DFT results

Task: estimate the ωB97M-V/SMD//B3LYP-D4 result for H2SO4-induced scission of the Si–O linkage of Si(OH)3-OH in the aqueous phase (3 further explicit waters, etchant at 1 mol/L, its parts already together, associative path) (remark: this method missed its lab check).
Answer: ΔG‡(25 °C, largest rise from reactants or any earlier minimum) 50.1 kJ/mol and log₁₀(k_TST/s⁻¹) per bond (25 °C, [preassociated etchant] = 1 M) 4.0

Task: estimate the HSE06 hybrid DFT result for interstitial H in zinc-blende SiGe [F-43m] (an ordered alloy, net spin 0 μB at charge +1 and 1 μB at charge 0, in a metastable form at charge 0) (remark: one charge is never the lowest (negative U); such energies were too low in their lab check).
Answer: vertical photoluminescence energy for electron capture at charge +1 0.19 eV, E_opt (vertical), electron photoionization to the conduction band from charge 0 0.33 eV, vertical emission energy for radiative hole capture at charge state 0 0.77 eV and vertical photoionization energy for hole emission from charge state +1 0.90 eV

Q: What does r2SCAN-D4//ωB97X-D3(BJ) give for the gas-phase dissociative ionization e⁻ + CF3COOH → CF3CO⁺ + OH + 2 e⁻ (parent molecule: trifluoroacetic acid)?
A: The reaction threshold energy from thermochemistry at 0 K is 13.29 eV.

Q: What does DD-RSH-CAM give for C-site Cl in monoclinic B4C [Cm, no. 8] (on the 2a site with 4 B neighbours at a mean 1.56 Å) (remark: the carriers may be the host's own)?
A: The lowest stable charge state is -2 e.

Task: estimate the G0W0@r2SCAN + r2SCAN relaxation energies result for a Ti interstitial defect in α-Ga2O3 [R-3c, no. 167] (remark: a lower state may be missing; less sure for a partly filled d or f shell; an unsure finite-size correction; a charge may not be stable; the host's gap may be too narrow; not converged with the cell's size; not checked against measurements).
Answer: (3+/2+) CTL above the VBM 3.99 eV

Task: estimate the transition-state theory on HSE06-D3(BJ)//r2SCAN+rVV10 with a ωB97M-V cluster correction result for the etch step (*O)SiF3 + HF(g) → *OH + SiF4(g) (HF breaking the last Si-O back bond) on single-silanol-terminated (101) surface of α-cristobalite SiO2 with a hydroxyl density of 4.9 nm⁻² (1.63 nm² cell) (remark: r2SCAN+rVV10 missed its lab check on barriers).
Answer: log10 of the reaction rate per free site in s⁻¹ from the gas phase at 1 Torr and 25 °C -9.4, log10 of the reaction rate per free site in s⁻¹ from the gas phase at 1 Torr and 250 °C -4.4, log10 of the reaction rate per free site in s⁻¹ from the gas phase at 1 Torr and 600 °C -1.7, log₁₀ of the surface reaction rate constant k (s⁻¹) from the adsorbed state at 25 °C -8.1, log₁₀ of the surface reaction rate constant k (s⁻¹) from the adsorbed state at 250 °C 0.6 and log₁₀ of the surface reaction rate constant k (s⁻¹) from the adsorbed state at 600 °C 5.2

Q: What does LAK on r2SCAN geometries give for an O atom (bonded to 1 In and 2 Zn; 3.20 Å from the defect) at an O vacancy holding one H (charge -1; as H on metal; the missing O was bonded to 2 In and 2 Zn; nearest metals Zn at 2.1 Å, In at 2.2 Å, In at 2.3 Å, Zn at 2.3 Å and Ga at 3.4 Å) in amorphous InGaZnO4 with a low mass density of 5.24 g cm⁻³ (remark: such values missed their lab check; a learned potential made the glass; it may ionize in a larger cell; metals trap two of the electrons, and in HSE06 such forms are almost never as stable as charge +1)?
A: The ¹⁷O QCC (C_Q) is 4.13 MHz.

Q: What does r2SCAN + Boltzmann transport with a constant mean free path give for orthorhombic SrPd4B [Pnma, no. 62] (r2SCAN structure, axes b < a < c) (remark: not checked against measurements)?
A: The transverse orbital magnetoresistance Δρ/ρ at Bλ = 100 T nm (averaged over three axes) is 3.5 %, the transverse orbital magnetoresistance Δρ/ρ at Bλ = 1000 T nm (averaged over three axes) is 97 %, the ordinary (orbital) longitudinal magnetoresistance averaged over three axes at a field–mean-free-path product of 100 T nm is 2.0 % and the ordinary (orbital) longitudinal magnetoresistance averaged over three axes at a field–mean-free-path product of 1000 T nm is 41 %.

Q: What does r2SCAN meta-GGA give for a Si dangling bond (backed by three Si) with added OH near the interface of HfO2 on Si(001) (0.6 Å into the Si from interface 1, the upper (001) face of Si against HfO2) (remark: one site in one model; the site was built around H, so may be tight; a lower structure may be missing; not checked against measurements)?
A: The OH-radical binding energy (bound if >0), q = 0 before and after binding is 4.35 eV, the binding energy (positive if bound) relative to a free OH radical (Fermi level at the VBM of Si) is 4.35 eV, the binding energy (positive if bound) relative to a free OH radical (Fermi level at mid-gap of Si) is 4.35 eV and the binding energy (positive if bound) relative to a free OH radical (Fermi level at the CBM of Si) is 4.22 eV.

Task: estimate the r2SCAN meta-GGA result for an O atom (bonded to 3 In and 1 Zn; 3.31 Å from the defect) at an O vacancy holding one H (charge +1; as H on metal; the missing O was bonded to 4 In; nearest metals In at 2.1 Å, In at 2.2 Å, In at 2.8 Å, Zn at 3.2 Å and In at 3.2 Å) in amorphous indium zinc oxide with an atomic In:Zn ratio of 1:1 (remark: such values missed their lab check; a learned potential made the glass; includes a lasting rearrangement of the glass).
Answer: ¹⁷O QCC (C_Q) 2.42 MHz and ηQ 0.61

Task: estimate the PBEsol on rescaled r2SCAN geometries (VASP) result for Si substituting for Au at an intrinsic stacking fault (ISF) on (111) in cubic Au [Fm-3m, no. 225] (relative to its site in the bulk) (remark: not checked against measurements; a lower structure may be missing).
Answer: E_seg (hexagonal stacking, 1.2 Å from the fault midplane) -0.047 eV and site energy at 3.6 Å from the fault center (cubic stacking) -0.011 eV

Q: What does r2SCAN+rVV10 give for the band of the N-H stretch of NH bonded to three Ti (12 modes per cell) on TiN(111), with a full layer of NH in the places of the next N (0.9 nm² cell) (remark: an idealized termination)?
A: The mean internuclear distance r of the bonds taking part in the stretch is 1.016 Å and the Cartesian interatomic force constant along the bond is 41.5 eV/Å².

Task: estimate the PBEsol ΔSCF on r2SCAN+rVV10 geometries result for a Si atom (bonded to 3 Cl and Si) of intact adsorbed Si2Cl6 on bare MgO(100) (coverage 0.71 per nm²) (remark: its lab check passed, but had no case like this; a bond of the surface opens).
Answer: Si 2p3/2 BE (vs. E_vac of the adsorbate-free surface, one-point calibration to experiment) 107.02 eV

Q: What does ωB97M-V/SMD//B3LYP-D4 give for the aqueous Al(OH)2(H2O)-NHAl(OH)2(H2O) + HF + H3O⁺ reaction (Al–N cleavage, AlN cluster model) (3 further explicit waters, etchant at 1 mol/L, its parts already together, a path on which the metal first binds the new group) (remark: this method missed its lab check; the change with temperature is unreliable; the metal has fewer neighbors than in many solids, so may react far more easily than its film; the metal may hold too few waters; ωB97M-V's barriers on metals are below measured ones; forms with a further bridge, which can be much lower, were left out)?
A: The ΔG‡(80 °C, largest rise from reactants or any earlier minimum) is 77.6 kJ/mol and the log₁₀(k_TST/s⁻¹) per bond (80 °C, [preassociated etchant] = 1 M) is 1.4.

Task: estimate the RPBE//r2SCAN+rVV10 result for the reaction GaCl2* + F* + SiCl4(g) → GaCl3* + SiFCl3(g) at the added Ga atom (originally bonded to 6 F) on GaF3(01-12) with one added GaF3 unit (2.01 nm² cell) (remark: not checked against measurements).
Answer: reaction energy of the ligand's uptake -0.46 eV

Q: What does harmonic transition-state theory on optB88-vdW//rev-vdW-DF2 give for CH2COH* dissociation to CHCOH* + H* at the (111) surface of rhodium (remark: the same calculation in rev-vdW-DF2 missed its lab check on barriers)?
A: The lg(k_fwd/s⁻¹) at 200 °C is 10.2, the lg(k_fwd/s⁻¹) at 300 °C is 10.7, the lg(k_fwd/s⁻¹) at 400 °C is 11.1 and the common logarithm of the rate constant of the back reaction in s⁻¹ per site, at 300 °C and unit coverages is 7.2.